Calculated properties

Calculations on the Y6CSe3S2(100) surface [C2/m] (9.5 Å film) with SCAN+rVV10 (remark: doubtful: it includes the strain energy of another functional's geometry) yield a surface energy of 1.37 J/m2. With MS2, we obtain for the NbCs2SeCl5(100) surface [I4mm] (14.6 Å film) (remark: doubtful: it includes the strain energy of another functional's geometry) a surface energy of 0.09 J/m2. With HSE12, we obtain for the (100) surface of MgPt5Al2 [I4/mmm] (8.0 Å film) (remark: doubtful: it includes the strain energy of another functional's geometry) a surface energy of 1.80 J/m2. With PET-OMat-S (machine-learned potential), we obtain for the (110) surface of Ta3Nb4Rh [P4/mmm] (11.5 Å film) a surface energy of 2.11 J/m2. With PBEsol, we obtain for the TaAgSrS4(001) surface [P2_1/m] (7.7 Å film) a surface energy of 0.35 J/m2. Calculations on the AgAuSb(110) surface [F-43m] (9.1 Å film) with r2SCAN yield a surface energy of 0.53 J/m2. Calculations on the Ag5Zr(110) surface [P4/mmm] (6.2 Å film) with LDA (remark: doubtful: it includes the strain energy of another functional's geometry) yield a surface energy of 1.59 J/m2. With HSE06, we obtain for the (101) surface of Nb5VW4 [P4/mmm] (12.5 Å film) (remark: doubtful: it includes the strain energy of another functional's geometry) a surface energy of 3.32 J/m2. With HSE06, we obtain for the (110) surface of MgGa5 [C2/m] (14.7 Å film) (remark: doubtful: it includes the strain energy of another functional's geometry) a surface energy of 0.53 J/m2. With r²SCAN+rVV10, we obtain for the (10-10) surface of Pd2NiTe6 [P-31m] (17.9 Å film) a surface energy of 0.79 J/m2. With MACE-MPA-0 (machine-learned potential), we obtain for the (100) surface of La2Y2Ge2O [I4/mmm] (9.1 Å film) a surface energy of 0.87 J/m2. Calculations on the (11-20) surface of HgGe2S2 [R-3m] (7.1 Å film) with SCAN+rVV10 (remark: doubtful: it includes the strain energy of another functional's geometry) yield a surface energy of 0.39 J/m2.